According to LDA + Landauer transport, Mn at the Σ3 (112)[1-10] symmetric tilt grain boundary in fcc Ir (substituting for Ir, 2.76 solute atoms per nm²) (remark: the same calculation in r2SCAN missed its lab check on pure metals' clean boundaries; what a magnetic solute adds depends strongly on the functional; may not be converged) has a spin-up specific resistance of 1.18 fΩ m² and a spin-resolved specific resistance (spin down) of 1.35 fΩ m².